{"compound": "KCN5O2", "space_group": "#9", "method": "DD-RSH-CAM", "calculated band gap [eV]": 6.62}
{"compound": "In3Al2GaN5As", "space_group": "Cm", "method": "GGA-PBEsol", "volume per atom [Å3/atom]": 14.6}
{"compound": "Co2CuIn", "space_group": "#123", "method": "SCAN", "density of states within about 0.2 eV of the Fermi energy [states/eV per atom]": 0.482, "DOS spin polarization near E_F [%]": -36.36, "maximum local spin moment [μB]": 1.675}
{"compound": "Cu4HfZrSe6", "space_group": "#6", "system": "uniaxial strain ∥ [010]: -0.8%", "method": "PET-OMAD-S+D3(BJ) (machine-learned potential)", "E(ε) − E(0) [meV per atom]": 0.423, "applied uniaxial stress (σ > 0 for tension) [GPa]": -0.868}
{"compound": "BiPTe2S4", "space_group": "#1", "method": "HSE", "calculated band gap [eV]": 1.71}
{"compound": "C12H8O2S", "space_group": "#15", "method": "r2SCAN+D3(BJ)", "electron effective mass [m_e]": 3.60}
{"compound": "CsPbGeO3F", "space_group": "#187", "method": "r2SCAN-L", "calculated lowest direct band-gap energy E_dir [eV]": 3.403}
{"compound": "Mn4P3", "space_group": "C2/m", "method": "GGA-PBEsol", "average distance from the P site to its first coordination shell [Å]": 2.307}
{"compound": "β-MoB", "space_group": "Cmcm", "system": "+1% biaxial strain in the (100) plane, other dimensions held", "method": "GGA-PBEsol", "density of states within about 0.2 eV of the Fermi energy [states/eV per atom]": 0.463, "⟨v_F⟩ [10⁵ m/s]": 5.644, "E(ε) − E(0) [meV per atom]": 4.816, "direction-averaged in-plane stress σ_ip (positive for tension) [GPa]": 7.383}
{"compound": "Y2SeH4", "space_group": "#166", "method": "MACE-MPA-0 (machine-learned potential)", "remark": "without LO-TO splitting", "highest optical phonon frequency at Γ [cm⁻¹]": 1145}
{"compound": "TiW2CrCo8", "space_group": "#156", "method": "r²SCAN", "E_form [eV per atom]": 0.02}
{"compound": "HfTi4C5", "space_group": "#166", "system": "uniaxial strain ∥ [11-20]: +1.5%", "method": "r²SCAN", "lattice constant c [Å]": 37.90, "ρ_calc [g/cc]": 6.649, "average nearest-neighbor distance [Å]": 2.186, "smallest first-neighbour distance of titanium [Å]": 2.177, "longest center-to-vertex distance in the Ti coordination polyhedron [Å]": 2.201, "average lateral strain [%]": -0.293}
{"compound": "Ti6Al3C2N", "space_group": "P6322", "system": "+1.5% biaxial strain in the (0001) plane, other dimensions held", "method": "r²SCAN", "calculated band gap [eV]": 0.00}
{"compound": "HfTi2Se6", "space_group": "#12", "method": "optPBE-vdW", "calculated band gap [eV]": 0.00}
{"compound": "Mn5Al", "space_group": "#65", "method": "GGA-PBEsol", "lowest q = 0 optical phonon frequency ν_opt (minus sign if imaginary) [cm⁻¹]": 178.1}
{"compound": "GeSi5", "space_group": "#164", "method": "r²SCAN", "volume per atom [Å3/atom]": 20.5}